First-principles data

formula  symmetry  theory  computed band gap E$_g$ [eV]
BiSeCl  Pnma  hybrid DFT (HSE06)  2.53